Simulation summary

- bulk crystalline CuBr (space group F-43m), etch reaction CuBr(s) + 2 PMe3(g) → CuBr(PMe3)2(g): rev-vdW-DF2//r2SCAN+rVV10 (remark: only r2SCAN+rVV10 has a lab check's verdict) overall energy of reaction per atom etched -0.93 eV
- silver-containing [1-10] symmetric tilt boundary Σ11(332) in bcc molybdenum, substitutional (Mo replaced), solute loading 4.3 atoms per nm²: r2SCAN + Landauer transport (remark: this method missed its lab check on pure metals' clean boundaries; may not be converged) ΔRA relative to the clean boundary 0.283 fΩ m², RA 1.20 fΩ m², 1 − T̄ (T̄ = mean electron transmission probability) 59.1 %, Landauer conductance divided by cross-sectional area 0.4931 ×10¹⁵ S/m²
- 5-atom Sn cluster on single-layer hexagonal BN, unreacted with the surface: DFT-PBEsol (remark: the same calculation in r2SCAN+rVV10 missed its lab check) energy of the heaped or upright form relative to the flat-lying form -1.06 eV
- alpha-cristobalite SiO<sub>2</sub> (101) surface carrying 4.9 × 10¹⁴ single silanols/cm², band of the symmetric N-C stretch of CH3 bonded to N (3 modes per cell) at the reacting site after the step Ge-O-H* + Hf(NMe2)4 → Ge-O-Hf(NMe2)3* + HNMe2 (earlier: GeCl4 binds at O-H and loses Cl as HCl, then H2O replaces the grafted group's Cl with OH, releasing HCl (three times)), cell area 1.6 nm²: rev-vdW-DF2 (remark: not checked against measurements; the product may have lower forms) infrared intensity I<sub>⊥</sub> (per cell, field perpendicular to the surface plane) 100 km/mol
- clean GaN(10-10) surface, O atom (bonded to C, and to Ga of the surface) of intact adsorbed CoCp(CO)2, adsorbed at a surface density of 1.01 × 10¹⁴ per cm²: PBEsol ΔSCF on r2SCAN+rVV10 geometries (remark: its lab check passed, but had no case like this) O 1s BE (vs. E<sub>vac</sub> of the adsorbate-free surface, one-point calibration to experiment) 536.89 eV
- hydroxylated β-Ga<sub>2</sub>O<sub>3</sub>(010) facet with 5.8 terminal OH and 5.8 bridging OH per square nanometre, reaction O-H* + SiH2Cl2 → O-SiH2Cl* + HCl (first ligand exchange), 1.37 nm² supercell: RPBE//r2SCAN+rVV10 (remark: not checked against measurements; other bonds change too) energy of the separated products relative to the separated reactants 0.29 eV, reaction energy ΔE<sub>r</sub> before product desorption, referenced to the separated reactants 0.51 eV, gaseous product desorption energy -0.21 eV
- amorphous In-Zn oxide (In:Zn = 1:2), In atom (neighbours O at 2.09, 2.17, 2.17, 2.17 and 2.39 Å; H at 1.92 Å; nearest metal Zn at 2.86 Å; 1.92 Å from the defect) at interstitial H (charge -1; as H on metal; nearest metals In at 1.9 Å, In at 2.0 Å, Zn at 2.8 Å, In at 2.9 Å and Zn at 3.1 Å): DFT-r2SCAN (remark: such values missed their lab check, which had only other elements; a learned potential made the glass; usually not the lowest form at this charge; the sign means little, as η is near 1) ¹¹⁵In quadrupole coupling C_Q (eQV_zz/h) -179 MHz, electric field gradient asymmetry parameter 0.92
- amorphous In-Ga-Zn oxide (In:Ga:Zn = 1:4:1), O atom (bonded to 3 Ga; 2.60 Å from the defect) at interstitial H (charge -1; as H on metal; nearest metals Ga at 1.6 Å, Zn at 2.4 Å, Ga at 2.8 Å, Zn at 2.9 Å and Ga at 3.0 Å): HSE06 on r2SCAN geometries (remark: such values missed their lab check; a learned potential made the glass; usually not the lowest form at this charge) ¹⁷O C_Q 4.75 MHz
- the reaction SiH3CH3* → CH3* + SiH3* on Co/Si-terminated CoSi(100) precovered with 1.9 (Cp) per nm², 1.56 nm² cell: rev-vdW-DF2 (remark: this method missed its lab check on clean surfaces' barriers) reverse activation energy relative to the separately adsorbed products 1.14 eV, E<sub>TS</sub> − E(gas-phase reactant) -0.16 eV
- bare β-Si3N4(0001), surface Si atom (bonded to 3 N, and to N of the adsorbate; 0.2 Å below the adsorbate-free surface's top heavy atom) beside reacted SiH3(NMe2) (split into C2H8NSi (on N and Si) and H (on Si)), coverage 0.67 per nm²: r2SCAN+rVV10 (remark: the surface is metastable, as it has a lower form; other products may be lower) minimum Si–N bond length 1.62 Å, longest Si-N bond distance 1.80 Å, interatomic distance of the Si-N bond (substrate to adsorbate) 1.93 Å
- otherwise H-covered Ge(111), reaction F* + H* → HF(g) (recombinative desorption) at two neighbouring top atoms (Ge-F and Sn-H), 1.25 nm² cell: RPBE//r2SCAN+rVV10 (remark: not checked against measurements) ΔE to the non-interacting products (reaction energy) 0.97 eV, reaction energy to the adsorbed products, before desorption 0.91 eV, product desorption energy 0.07 eV
- rhombohedral AlLaO<sub>3</sub> (space group R-3c), aluminum-site vanadium: r2SCAN with HSE06 band edges (remark: this method missed its lab check on levels) zero-phonon line for hole capture in charge state 0 3.03 eV, reorganisation energy λ for hole capture by a centre of charge 0 0.91 eV, average vibrational quantum for hole capture by a center of charge 0 82 meV, HR factor S, lower limit (h⁺ capture, charge state 0) 11.1, classical hole capture barrier (q = 0) 1.22 eV, luminescence band width at room temperature for capture of a hole by the defect with charge 0 0.67 eV